Calculated properties

When Pm-3m RuAl(110) on Pnma SnSe(100) is calculated with r2SCAN+rVV10, the shortest distance across is 2.54 Å and the interface dipole is 0.959 eV.